Calculated properties

cubic Os2NbGa [#225]; DFT-r2SCAN; net magnetic moment: 0.00 μB per atom
orthorhombic Pd2PtH2 [#36]; DFT-r2SCAN; net magnetic moment: 0.00 μB per atom